Simulation summary

CaGe2PtZn(100) surface [I-4m2], 8.3 Å thick film by DFT (PBEsol) => theoretical electronic band gap 0.00 eV
SSeZr [P2/m], two-dimensional (2D) nanosheet, 1-layer-thick film by vdW-DF3-opt2 => theoretical electronic band gap 0.56 eV; vs experiment: SSeZr (P-3m1): band gap 1.46 eV (single crystal, n-type, approximate)